First-principles data

La2ZnSi (P21/m) was studied in r2SCAN, where its unit-cell parameter a equals 6.130 Å, its lattice parameter b equals 4.173 Å, its c lattice constant equals 8.855 Å, its density equals 5.752 g/cm3, its avg. NN distance rNN equals 2.861 Å and its angle between the a and c axes of the conventional cell equals 108.8 °. Within PBEsol, Sb substituting for Te (3-fold site) in In2Te3 (Cm) (1 in 21) is found to have a unit-cell parameter a of 7.512 Å, a lattice parameter b of 13.09 Å, a c lattice constant of 4.317 Å, a mean dopant–neighbour distance over the 3 closest atoms of 2.805 Å and a per-atom volume change ΔV/V0 of -0.705 %. Within PBEsol, a (100)-oriented slab of ZnHfMg (≈8-Å-thick layer) is found to have a unit-cell parameter a of 3.229 Å, a lattice parameter b of 10.82 Å, an avg. NN distance rNN of 2.804 Å and a distance between the outermost atomic planes of 6.810 Å. The P_{Te} defect (site 1 of 2) in tetragonal Sc4SiTe3 (I4/mmm) (substitution level 1/15) was studied in r2SCAN, where its unit-cell parameter a equals 5.747 Å, its c lattice constant equals 11.64 Å, its mean dopant–neighbour distance over the 6 closest atoms equals 2.765 Å and its per-atom volume change ΔV/V0 equals -1.508 %.